{"formula": "tetragonal BaAg₄As₂", "sg": "P4₂/mnm", "case": "sulfur dopant on an arsenic site, 1 in 8", "xc": "r²SCAN+SOC", "density of states within about 0.4 eV of the Fermi level [states/eV per atom]": 0.199}
{"formula": "hexagonal ZnS", "case": "chromium dopant on a zinc site, 5.56% Cr", "xc": "HSE", "theoretical widest gap near the Fermi level [eV]": 1.098, "theoretical gap between filled and empty levels [eV]": 1.095, "net spin moment of the cell [μB]": 4, "largest spin moment on one atom [μB]": 3.604, "observed": "undoped ZnS (2H, P63mc): band gap 3.91 eV (2 K, gap at Gamma)"}
{"formula": "D03 Fe₃Ge", "xc": "r²SCAN", "formation energy [eV/atom]": -0.01}
{"formula": "TiSe2", "sg": "R-3m", "case": "sheet, 1 layer", "xc": "N12", "remark": "doubtful", "work function [eV]": 5.08}
{"formula": "monoclinic BaAg₃Sb₂(100) surface", "sg": "C2/m", "case": "7.9 Å film", "xc": "HSE", "theoretical band gap [eV]": 0.00}
{"formula": "hexagonal Mg₃PtAl₃Ge₂(101̄0) surface", "sg": "P6̄2m", "case": "5.8 Å film", "xc": "r²SCAN+SOC", "surface energy [J/m2]": 1.06}
{"formula": "In5NP3As", "sg": "R3m", "case": "(11-20) surface, 4.1 Å film", "xc": "WC", "ionization potential [eV]": 5.29}
{"formula": "tetragonal YScInN₃", "sg": "P4/nmm", "xc": "PET-OMAD-S+D3(BJ) (machine-learned potential)", "bulk modulus [GPa]": 186}
{"formula": "tetragonal La₂Sc₂In₂O", "sg": "I4/mmm", "case": "neutral indium monovacancy, 35-atom cell, from the pure elements", "xc": "GGA-PBEsol", "formation energy [eV]": 2.64}
{"formula": "Ca3Pt2Ga9", "sg": "C2/m", "case": "Ta substituting for Ca (16-fold site), 1 in 6", "xc": "r²SCAN", "density of states within about 0.4 eV of the Fermi level [states/eV per atom]": 0.286}
{"formula": "monoclinic Pb₄STeSe₂", "sg": "P2₁/m", "xc": "HSE", "energy of mixing from Pb4SSe3 and Pb4STe3 in the R-3m structure [meV/atom]": 8.705}
{"formula": "rhombohedral CaMgAu₂(101̄0) surface", "sg": "R3̄m", "case": "9.4 Å film", "xc": "HSE", "work function [eV]": 3.24}
{"formula": "M-type GdTaO₄", "case": "lanthanum dopant on a gadolinium site, 1 in 4", "xc": "HISS", "theoretical widest gap near the Fermi level [eV]": 6.388, "theoretical gap between filled and empty levels [eV]": 6.388, "net spin moment of the cell [μB]": 21, "largest spin moment on one atom [μB]": 6.938}
{"formula": "trigonal Ga₆PAs₂Sb₃", "sg": "P3m1", "case": "neutral hydrogen interstitial, 36-atom cell", "xc": "r²SCAN", "largest shift of a host atom [Å]": 0.480}
{"formula": "tetragonal TiNi₄Cu₃(100) surface", "sg": "I4/mmm", "case": "9.1 Å film", "xc": "MS1", "work function [eV]": 4.48}
{"formula": "rhombohedral Hf₃Zr₄TaN₈", "sg": "R3̄m", "xc": "OFR2", "density of states within about 0.4 eV of the Fermi level [states/eV per atom]": 0.330}
{"formula": "tetragonal MgPd₂Ga", "sg": "P4/mmm", "case": "neutral gallium on the magnesium site, 32-atom cell", "xc": "GGA-PBEsol", "density of states within about 0.4 eV of the Fermi level [states/eV per atom]": 0.402}
{"formula": "tetragonal Mg₄MnSTe₄(100) surface", "sg": "I4̄", "case": "14.7 Å film", "xc": "HSE", "electron affinity [eV]": 3.93}
{"formula": "tetragonal MnPd₆Bi", "sg": "P4/mmm", "case": "neutral bismuth monovacancy, 32-atom cell", "xc": "r²SCAN", "density of states within about 0.4 eV of the Fermi level [states/eV per atom]": 0.707, "spin polarisation near the Fermi level [%]": -8.54, "net spin moment of the cell [μB]": 20.66, "largest spin moment on one atom [μB]": 4.337}
{"formula": "orthorhombic ZrW₂O₈", "sg": "Pmn2₁", "case": "neutral tungsten monovacancy (site 2 of 2), 44-atom cell", "xc": "HSE", "mean outward shift of the defect site's first shell of neighbours [Å]": -0.686, "largest shift of a host atom [Å]": 1.188}
{"formula": "trigonal TlCdAsBr₆(112̄0) surface", "sg": "P312", "case": "10.4 Å film", "xc": "r²SCAN+SOC", "remark": "doubtful: it includes the strain energy of another functional's geometry", "surface energy [J/m2]": 0.12}
{"formula": "hexagonal Y₃Ir₂NiAl₃(101̄0) surface", "sg": "P6̄2m", "case": "12.0 Å film", "xc": "HSEsol", "theoretical band gap [eV]": 0.00}
{"formula": "tetragonal Ti₈Ta₄Co₃Ni", "sg": "I4/mmm", "xc": "EAM (force field)", "shear modulus (Hill average) [GPa]": 35.37, "Young's modulus (Hill average) [GPa]": 96.95, "highest zone-centre vibration of the computed cell [cm⁻¹]": 273.9, "Poisson's ratio (Hill average)": 0.370, "longitudinal speed of sound in a polycrystal [km/s]": 4.458, "transverse speed of sound in a polycrystal [km/s]": 2.023}
{"formula": "monoclinic ZrS₂", "sg": "C2/m", "case": "neutral zirconium monovacancy (site 1 of 2), 36-atom cell, S-rich", "xc": "DFT-LDA", "remark": "doubtful: it includes the strain energy of another functional's geometry", "formation energy [eV]": 2.60}
{"formula": "monoclinic AgAuS₂", "sg": "P2₁/c", "xc": "SG4", "remark": "doubtful: it includes the strain energy of another functional's geometry", "formation energy [eV/atom]": -0.01}
{"formula": "monoclinic HfSnS₄", "sg": "C2/c", "case": "two-dimensional (2D) nanosheet, 1 layer", "xc": "HSE06+D3", "electron affinity [eV]": 5.41}
{"formula": "tetragonal Sc₂HfIn₃(110) surface", "sg": "P4/mmm", "case": "4.5 Å film", "xc": "HSE", "work function [eV]": 3.66}
{"formula": "orthorhombic CdHg₃SSe₃", "sg": "Amm2", "xc": "GGA-PBEsol", "bulk modulus [GPa]": 54}
{"formula": "orthorhombic Rb₂LiAs", "sg": "Cmcm", "case": "manganese dopant on a lithium site, 1 in 8", "xc": "GGA-PBEsol", "theoretical gap between filled and empty levels [eV]": 0.051}
{"formula": "cubic SrCaGa₄", "sg": "F4̄3m", "xc": "mBEEF", "remark": "doubtful", "density of states within about 0.4 eV of the Fermi level [states/eV per atom]": 0.527}
{"formula": "monoclinic Nb₂Sn₃S₇Se₃", "sg": "Cm", "case": "two-dimensional (2D) nanosheet, 2 layers", "xc": "r²SCAN+D3(BJ)", "cleavage energy [J/m2]": 0.33}
{"formula": "Ge2PtS2Te2", "case": "neutral Ge-on-Pt antisite in a sheet, 35-atom cell", "xc": "GGA-PBEsol", "ionization potential [eV]": 5.63}